Simulation summary

Calculations on a Si dangling bond (backed by three Si) with B in place of the Si near the interface of SiO2 on Si0.75Ge0.25(001) strained to Si (in the Si₀.₇₅Ge₀.₂₅, 0.8 Å away from interface 2) with hybrid DFT (HSE06) (remark: one site in one model; shallow levels aren't counted) yield a most stable defect charge state with the Fermi energy at the valence-band maximum of Si₀.₇₅Ge₀.₂₅ of 0.00 e and a stable charge state at the CBM of Si₀.₇₅Ge₀.₂₅ of -1 e.